Calculations on Ti2SnN (R-3m) with PET-OMAD-S (machine-learned potential) yield a B_0 of 138 GPa.
With r²SCAN, we obtain for Ti4Ga3 (P6/mmm) a ρ of 6.105 g cm⁻³, an average nearest-neighbor distance of 2.548 Å, an a-axis length of 5.091 Å, a unit cell dimension c of 4.854 Å and an average Ga-site bond length (12 nearest neighbors) of 2.747 Å.
With DFT-LDA, we obtain for ordered ZnAl1.5Ga0.5O4 (R-3m) (remark: doubtful: it includes the strain energy of another functional's geometry) a formation energy referenced to the Fd-3m phases of ZnGa2O4 and ZnAl2O4 of 5.701 meV atom⁻¹.
With r²SCAN, we obtain for TaVGe2Si2 (C2/m) a theoretical VBM–CBM gap of 0.00 eV.
Calculations on Sn2PbSiO8 (Cmmm) with GGA-PBEsol yield a θ_D from elastic constants of 519.9 K.
With RPA@r2SCAN, we obtain for HfW (Fd-3m) a formation enthalpy of 0.18 eV per atom.
With r²SCAN, we obtain for ordered Ba0.5Sr0.5SO3 (R-3) (remark: doubtful: two programs disagree under PBEsol) a conduction-band effective mass of 1.58 m₀.
Calculations on Ru7Pt (P-6m2) with GFN1-xTB (tight binding) yield a volume of 14.7 Å3/atom.
With HSE, we obtain for Ba2HfS4 (I4/mmm) a theoretical VBM–CBM gap of 1.44 eV.
Calculations on TiZrIn (I4mm) (with the lattice vectors of ScZrIn) with PBEsol+SOC yield a D(E) averaged from about 0.2 eV below to about 0.2 eV above E_F of 0.825 states/eV per atom and an average Fermi velocity of 3.016 10⁵ m/s.
With HSE, we obtain for Cd4HgZnTe6 (P3m1) a volume of 34.3 Å3/atom.
Calculations on Ca4H7F (P-43m) with r²SCAN yield a directionally averaged hole effective mass (harmonic mean) of 0.404 m₀, a G_VRH of 35.57 GPa, a polycrystalline Young's modulus (Hill) of 86.38 GPa, a frequency of the highest optical mode at Γ in the computed cell of 1109 cm^-1, a formation energy referenced to the Fm-3m phases of CaF2 and CaH2 of 0.023 meV atom⁻¹ and a ν_VRH of 0.214.
Calculations on orthorhombic potassium cyanide (Pmmn) with PET-OMat-S (machine-learned potential) yield a formation enthalpy of -0.36 eV per atom. In the lab, KCN (Fm-3m) shows a formation enthalpy of -26.9 kcal/mol (298 K).
Calculations on gamma′-GaSe (R-3m) (at 1 GPa) with HSE06+D3 yield a ΔV/V_0 of -3.863 %.
Calculations on Zn7S3SeTe3 (R3m) with SG4 yield a theoretical minimum direct energy gap of 0.287 eV.
Calculations on Cs2LiAlCl6 (Fm-3m) (+2.25% biaxial strain in the (111) plane) with PET-OMAD-S+D3(BJ) (machine-learned potential) yield a lowest q = 0 optical phonon frequency ν_opt (minus sign if imaginary) of 58.03 cm^-1.